Simulation summary

At the vdW-DF-C09 level, InIrSr2O6 (space group No. 12) shows a density of states within about 0.2 eV of the Fermi level of 0.508 states/eV per atom, a spin polarisation near the Fermi level of -67.26 % and a largest spin moment on one atom of 1.023 μB.

According to WC, InFe (space group No. 191) (spins parallel) has a density of states within about 0.2 eV of the Fermi level of 0.729 states/eV per atom, a spin polarisation near the Fermi level of -40.93 % and a largest spin moment on one atom of 2.125 μB.